DFT results

[RPBE] (210)-oriented TaNiGe surface [Pnma] (remark: on (210), next to Ni and Ta): RPBE energy barrier for dissociative chemisorption of N₂(g) = 1.65 eV
[the study of adsorption in HSE06+D4 (starting from r2SCAN's structures)] (0001)-oriented Y₃MoO₆ surface [R-3]: adsorption energy ΔE_H calculated with HSE06+D4 = -0.91 eV
[r2SCAN+rVV10] (011)-oriented CuSbSe surface [Pnma]: γ_surf = 0.52 J m-2
[DFT-r2SCAN] (100)-oriented Rh₁₆W₇TeO₄₈ surface [Fmmm]: γ_surf = 1.37 J m-2
[evGW0 from r2SCAN] Ba₂HgO₃ [R-3m]: evGW0 direct band gap = 4.46 eV
[DD-RSH-CAM, as a correction to r2SCAN] (010)-oriented Mg₃Te₂Se surface [Cc]: EA (DD-RSH-CAM) = 2.96 eV, DD-RSH-CAM ionization potential of the most stable surface = 6.84 eV
[r2SCAN+rVV10] MoRe2Se4 [P1]: modulus of rigidity = 37 GPa, modulus of elasticity = 91 GPa
[DFT-r2SCAN] Co₃Ge₄ [C2/m]: magnetic moment per atom = 0.00 μ_B/atom
[DFT-r2SCAN] Ba₄Mo₃O₁₀ [P2₁], without spin polarization: crystal density = 6.38 g/cm3, cohesive energy Ec = 5.73 eV per atom, N(EF) = 0.257 per eV per atom
[DFT-HSE06] Y₂₇GeN₂₆ [Fm-3m] (remark: the magnetic order is undecided): maximum magnetic moment on an individual atom = 0.30 μ_B, magnetisation μ0M = 0.01 T
[DFT-r2SCAN] ordered In₁.₅Al₀.₅O₃ [Ia-3]: magnetic moment per atom = 0.00 μ_B/atom
[DFT-r2SCAN] Bi₁₆FeSn₁₅O₅₆ [P-1] (remark: the magnetic order is undecided): maximum magnetic moment on an individual atom = 3.18 μ_B, magnetisation μ0M = 0.04 T
[DFT-r2SCAN] (010)-oriented Al₂SnO₅ surface [Cmcm]: γ_surf = 1.37 J m-2
[DFT-PBEsol] CaAcIn [P6₃/mmc]: incompressibility = 38 GPa
[DFT-PBEsol] Y₂Mo₂C₃ [C2/m]: modulus of rigidity = 107 GPa, modulus of elasticity = 264 GPa
[DFT-HSE06] K₂GeTeO₆ [R3]: ΔHf = -1.51 eV per atom